Simulation summary

According to PBEsol on r2SCAN+rVV10 geometries, a T-phase (P42/nmc) HfO2 (112) film with 8 layers of metal ions and vacuum on both sides (indexed on a 3.6 × 3.6 × 5.2 Å cell, with 4 H2O taken up on each face per 36 Å² cell) (remark: not checked against measurements) has a bulk energy of the parent phase with respect to monoclinic P21/c bulk of 134.8 meV per cation. At the LDA on r2SCAN+rVV10 geometries level, a free-standing (011) slab of polar orthorhombic (Pca21) Hf0.5Zr0.5O2 with 8 cation layers (polar axis c, Hf and Zr in alternate planes, with 1 H2O taken up on each face per 37 Å² cell) (remark: not checked against measurements) shows a bulk energy of the parent phase with respect to monoclinic P21/c bulk of 43.3 meV per cation. At the one-shot HSE06 on r2SCAN+rVV10 orbitals and geometries level, a free-standing (001) slab of polar orthorhombic (Pca21) ZrO2 with 5 cation layers (polar axis c, bare, faces named by its polarization as cut) (remark: not checked against measurements) shows a bulk energy of the parent phase with respect to monoclinic P21/c bulk of 62.4 meV per cation.